gas-phase reaction SiH2I2 + H2O → SiH2I(OH) + HI
functional: transition-state theory on r²SCAN-D4//PBE0-D3(BJ)
remark: not checked against measurements; the barrier from the reactants' complex may be much higher
log10 of the rate per molecule in s⁻¹ under 100 Pa of the co-reactant (200 °C): -1.5
log10 of the rate per molecule in s⁻¹ under 100 Pa of the co-reactant (300 °C): -0.8
log10 of the rate per molecule in s⁻¹ under 100 Pa of the co-reactant (400 °C): -0.3

gas-phase reaction MoO2Cl2 + H2O → MoO2Cl(OH) + HCl
functional: transition-state theory on ωB97M(2)//PBE0-D3(BJ)
remark: not checked against measurements; the barrier from the reactants' complex may be much higher
log10 of the rate per molecule in s⁻¹ under 100 Pa of the co-reactant (200 °C): -2.9
log10 of the rate per molecule in s⁻¹ under 100 Pa of the co-reactant (300 °C): -1.9
log10 of the rate per molecule in s⁻¹ under 100 Pa of the co-reactant (400 °C): -1.1

gas-phase reaction WF4 + SiH4 → WHF3 + SiH3F
functional: transition-state theory on ωB97M-V//PBE0-D3(BJ)
remark: not checked against measurements; spin-contaminated; the products need a change of spin; oxidative addition wasn't searched
log10 of the rate per molecule in s⁻¹ under 100 Pa of the co-reactant (200 °C): -3.1
log10 of the rate per molecule in s⁻¹ under 100 Pa of the co-reactant (300 °C): -2.1
log10 of the rate per molecule in s⁻¹ under 100 Pa of the co-reactant (400 °C): -1.3

the gas-phase reaction InMe3 + H2S → InMe2(SH) + CH4
functional: transition-state theory on CCSD(T)//PBE0-D3(BJ)
remark: not checked against measurements; the barrier from the reactants' complex may be much higher
log10 of the rate per molecule in s⁻¹ under 100 Pa of the co-reactant (200 °C): -2.5
log10 of the rate per molecule in s⁻¹ under 100 Pa of the co-reactant (300 °C): -1.6
log10 of the rate per molecule in s⁻¹ under 100 Pa of the co-reactant (400 °C): -0.9

the gas-phase reaction Rh(iPr-amd)(CO)2 + NH3 → Rh(NH2)(CO)2 + HiPr-amd, iPr-amd: N,N'-diisopropylacetamidinato
functional: transition-state theory on PBE0-D3(BJ)
remark: not checked against measurements; the saddle lies below the separated products; the barrier from the reactants' complex may be much higher
log10 of the rate per molecule in s⁻¹ under 100 Pa of the co-reactant (200 °C): -5.7
log10 of the rate per molecule in s⁻¹ under 100 Pa of the co-reactant (300 °C): -3.0
log10 of the rate per molecule in s⁻¹ under 100 Pa of the co-reactant (400 °C): -1.1

gas-phase reaction Zr(MeCp)2Me(OMe) + HF → Zr(MeCp)2F(OMe) + CH4
functional: transition-state theory on PBE0-D3(BJ)
remark: not checked against measurements; the reactants first form a complex; the barrier from the reactants' complex may be much higher
log10 of the rate per molecule in s⁻¹ under 100 Pa of the co-reactant (200 °C): 2.1
log10 of the rate per molecule in s⁻¹ under 100 Pa of the co-reactant (300 °C): 2.2
log10 of the rate per molecule in s⁻¹ under 100 Pa of the co-reactant (400 °C): 2.2

gas-phase reaction AlH3(NMe3) + NH3 → AlH2(NH2)(NMe3) + H2
functional: transition-state theory on PBE0-D3(BJ)
remark: not checked against measurements; the barrier from the reactants' complex may be much higher
log10 of the rate per molecule in s⁻¹ under 100 Pa of the co-reactant (200 °C): -4.1
log10 of the rate per molecule in s⁻¹ under 100 Pa of the co-reactant (300 °C): -2.9
log10 of the rate per molecule in s⁻¹ under 100 Pa of the co-reactant (400 °C): -2.0

the gas-phase reaction Rh(iPr-amd)(CO)2 + H2 → RhH(CO)2 + HiPr-amd, iPr-amd: N,N'-diisopropylacetamidinato
functional: transition-state theory on CCSD(T)//PBE0-D3(BJ)
remark: not checked against measurements; the saddle lies below the separated products; oxidative addition wasn't searched
log10 of the rate per molecule in s⁻¹ under 100 Pa of the co-reactant (200 °C): -6.4
log10 of the rate per molecule in s⁻¹ under 100 Pa of the co-reactant (300 °C): -4.6
log10 of the rate per molecule in s⁻¹ under 100 Pa of the co-reactant (400 °C): -3.4